Simulation summary

Calculations on the reaction GeH4(g) → GeH3* + H* (dissociative adsorption) at the two atoms of one dimer (bare Si and bare Si) on Si0.5Ge0.5(001)-(2×1), clean surface (2.46 nm² surface cell) with transition-state theory on HSE06-D3(BJ)//r²SCAN+rVV10 (remark: r2SCAN+rVV10 missed its lab check on barriers; one random arrangement of the alloy) yield a log10 of the rate constant of crossing the barrier in s⁻¹ (from the adsorbed state, 800 °C) of 10.6 and a log10 of the rate constant of crossing the barrier in s⁻¹ (from the adsorbed state, 1000 °C) of 10.8.